Simulation summary

r²SCAN with spin–orbit coupling run on MgMn2I6 (space group C2/m) finished: magnetocrystalline anisotropy constant = 0.0097 MJ/m³, magnetic anisotropy energy (MAE) = 0.0093 meV per magnetic atom